Simulation summary

crystal, space group, system, method, remark, result
rhombohedral Ba₆IrPt₂, R3̄, "point defect La_{Ba}, 1 out of 24", HISS, -, D(E) averaged from about 0.4 eV below to about 0.4 eV above E_F 0.558 states/eV per atom
tetragonal Ti₂In₅, P4/mbm, "vanadium-for-Ti substitution, 1 out of 8", r2SCAN+rVV10, -, D(E) averaged from about 0.4 eV below to about 0.4 eV above E_F 0.595 states/eV per atom
monoclinic Mg₅NbO₆, C2/m, -, OFR2, -, D(E) averaged from about 0.4 eV below to about 0.4 eV above E_F 0.571 states/eV per atom
tetragonal LaAgCuGe₂, I4̄m2, "point defect V_{La}×, supercell size: 25 atoms", r2SCAN meta-GGA, -, D(E) averaged from about 0.4 eV below to about 0.4 eV above E_F 0.328 states/eV per atom
tetragonal Ag₈PdZnAl₂, P4mm, middle impurity pair, HSE06 hybrid DFT, -, D(E) averaged from about 0.4 eV below to about 0.4 eV above E_F 0.243 states/eV per atom
tetragonal MgTi₂Sn, P4/mmm, "point defect V_{Mg}×, supercell size: 32 atoms", DFT (PBEsol), -, D(E) averaged from about 0.4 eV below to about 0.4 eV above E_F 1.042 states/eV per atom
orthorhombic LaCo₂Zn₅, Immm, "point defect Znᵢ×, supercell size: 32 atoms", r2SCAN+rVV10, -, D(E) averaged from about 0.4 eV below to about 0.4 eV above E_F 0.626 states/eV per atom
tetragonal Mg₂Hf₂Ti, I4/mmm, "point defect V_{Hf}×, supercell size: 25 atoms", GAM, -, D(E) averaged from about 0.4 eV below to about 0.4 eV above E_F 0.823 states/eV per atom
Mn3GeSn2, P6/mmm, "Mg substituting for Sn, 1 in 12", DFT-LDA, -, D(E) averaged from about 0.4 eV below to about 0.4 eV above E_F 0.953 states/eV per atom; spin polarization near the Fermi level 5.36 %; largest local spin magnetic moment μ_spin 2.294 μB
cubic MoAl₁₂, Im3̄, "point defect Nb_{Mo}, 1 out of 4", r2SCAN+SOC, doubtful, D(E) averaged from about 0.4 eV below to about 0.4 eV above E_F 0.343 states/eV per atom
monoclinic Hf₂Ni₂BiSb, C2/m, -, HSE06+D3(BJ), "doubtful: the average over energy may be far from the value at the Fermi level itself, and can even change the other way", D(E) averaged from about 0.4 eV below to about 0.4 eV above E_F 0.437 states/eV per atom
FeCo2Ge2, Pmma, "Rh substituting for Co (11-fold site), 1 in 12", DFT (PBEsol), doubtful: it relaxed to a cell whose proportions differ from the given one's by over 8%, D(E) averaged from about 0.4 eV below to about 0.4 eV above E_F 0.850 states/eV per atom; spin polarization near the Fermi level -28.21 %; net spin magnetisation per cell 14.71 μB; largest local spin magnetic moment μ_spin 2.291 μB
orthorhombic Yb₂Ni₄As₃P, Amm2, -, DFT-LDA, -, D(E) averaged from about 0.4 eV below to about 0.4 eV above E_F 0.554 states/eV per atom
orthorhombic La₂MnIr₄As₃, C222, -, r2SCAN meta-GGA, not the ground state, D(E) averaged from about 0.4 eV below to about 0.4 eV above E_F 0.460 states/eV per atom; spin polarization near the Fermi level -15.85 %; largest local spin magnetic moment μ_spin 3.819 μB
cubic Ti₆PdSb, Pm3̄, "point defect Mg_{Ti}, with 8.33% magnesium", r2SCAN meta-GGA, -, D(E) averaged from about 0.4 eV below to about 0.4 eV above E_F 1.056 states/eV per atom
tetragonal CuO (cupric oxide), P4₂/mmc, "point defect Ag_{Cu}, 1 out of 16", BLYP, -, D(E) averaged from about 0.4 eV below to about 0.4 eV above E_F 0.538 states/eV per atom
tetragonal Mg₃TaIr₄, P4/mmm, "point defect Pt_{Ir}, 1 out of 16", OFR2, -, D(E) averaged from about 0.4 eV below to about 0.4 eV above E_F 0.230 states/eV per atom
triclinic TaW₄S₈Se₂, P1, "point defect P_{Se} (site 2 of 2), 1 out of 4", rVV10, "doubtful: the average over energy may be far from the value at the Fermi level itself, and can even change the other way", D(E) averaged from about 0.4 eV below to about 0.4 eV above E_F 0.320 states/eV per atom
Y2Pt4CuGe3, P-4m2, "neutral Pt interstitial, 30-atom cell", SG4, -, D(E) averaged from about 0.4 eV below to about 0.4 eV above E_F 0.432 states/eV per atom
Sc2SbBi, Pbcm, "Ge substituting for Bi, 1 in 8", HSE12s, -, D(E) averaged from about 0.4 eV below to about 0.4 eV above E_F 0.135 states/eV per atom
triclinic Y₂Cu₂P₃, P1̄, "point defect V_{P}× (4-fold site), supercell size: 28 atoms", AM05, -, D(E) averaged from about 0.4 eV below to about 0.4 eV above E_F 0.219 states/eV per atom
Ti4NiGaN2, P-6m2, "Ge substituting for Ga, 1 in 4", HSE06 hybrid DFT, -, D(E) averaged from about 0.4 eV below to about 0.4 eV above E_F 0.390 states/eV per atom
tetragonal Y₄Au₃Zn, P4/mmm, "point defect V_{Au}× (8-fold site), supercell size: 32 atoms", DFT-LDA, doubtful, D(E) averaged from about 0.4 eV below to about 0.4 eV above E_F 0.751 states/eV per atom
trigonal HfTaSe₃Te, P3m1, "point defect V_{Se}× (site 3 of 3), supercell size: 24 atoms", r2SCAN meta-GGA, -, D(E) averaged from about 0.4 eV below to about 0.4 eV above E_F 0.369 states/eV per atom